Au1 Ba4 Hg1 Sb2 in #123 | r2SCAN+rVV10 | ΔHf -1.03 eV per atom
BaIr2 in Fd-3m | r2SCAN+rVV10 | ΔHf -0.11 eV per atom
B1 Na1 O2 in #167 | DFT-r2SCAN | mass density 2.54 g/cm^3 | E_compound − E_competing phases -27 meV per atom | cohesive energy Ec 5.67 eV per atom [measured: density 2.46 g/cm³ (hexagonal, 293 K)]
Mn2 N2 Sr1 in #164 | DFT-r2SCAN | highest magnetic moment on any atom 3.45 Bohr magnetons | net magnetization 0.00 T | energy change from FM to the most stable non-FM ordering -619 meV per magnetic atom
BiS2 in C2/m | r2SCAN+D4, averaged at 300 K | average effective mass of holes 0.404 m₀
Al1 K1 O4 Si1 in #82 | DFT-r2SCAN | high-frequency dielectric constant 2.28 | lowest optical phonon frequency at Γ 94 1/cm | frequency of the highest optical mode at the Γ point (LO–TO splitting included) 1116 1/cm | average frequency ω_avg of the polar lattice vibrations 158 1/cm
Cu2 P5 Si3 in #44 | DFT-r2SCAN | mass density 3.43 g/cm^3 | E_compound − E_competing phases 17 meV per atom | cohesive energy Ec 4.12 eV per atom | Fermi-level density of states 0.18 per eV per atom
Na3 O2 P1 S2 in #36, gap: G0W0 | G0W0 from r2SCAN | calculated smallest direct gap from G₀W₀, neglecting the electron–hole interaction 5.90 eV